First-principles data

At the r²SCAN+rVV10 level, sodium thallium aluminum fluoride (NaTl2AlF6) (Fm-3m) shows a change of the mean refractive index with pressure of 8.61 10⁻³ per GPa, a largest stress-optic coefficient of 5 per TPa, a largest acousto-optic figure of merit for longitudinal sound of 5.32 10⁻¹⁵ s³/kg and a largest Brillouin figure n⁷p²/ρv of 51.3 10⁻⁹ m² s/kg. According to DFT (r2SCAN), Cs4P4SiSn (I222) has a change of the mean refractive index with pressure of 30.60 10⁻³ per GPa, a largest acousto-optic figure of merit for longitudinal sound of 44.94 10⁻¹⁵ s³/kg and a largest Brillouin figure n⁷p²/ρv of 803.6 10⁻⁹ m² s/kg. According to r²SCAN+rVV10, O6RbTe2Tl3 (P21) has a change of the mean refractive index with pressure of 54.11 10⁻³ per GPa, a largest stress-optic coefficient of 61.8 per TPa, a largest acousto-optic figure of merit for longitudinal sound of 181.5 10⁻¹⁵ s³/kg and a largest Brillouin figure n⁷p²/ρv of 1013.6 10⁻⁹ m² s/kg. According to r²SCAN+rVV10, cesium silver oxide (Cs3AgO) (P63/mmc) has a change of the mean refractive index with pressure of 86.09 10⁻³ per GPa, a largest stress-optic coefficient of 20.36 per TPa, a largest acousto-optic figure of merit for longitudinal sound of 137.96 10⁻¹⁵ s³/kg and a largest Brillouin figure n⁷p²/ρv of 1164 10⁻⁹ m² s/kg.